Calculated properties

Compound, System, Theory, Mean Born effective charge on Be atoms [e], Mean Born effective charge on Zr atoms [e], Mean Born effective charge on O atoms [e]
polar orthorhombic (Pca21) ZrO₂ with Be on 3.12% of the cation sites and compensating vacancies on 1.56% of the O sites, "(001) film, equibiaxial strain +2%, one SQS realization, cell contents Zr₃₁BeO₆₃", r2SCAN+rVV10, 1.96, 5.35, -2.66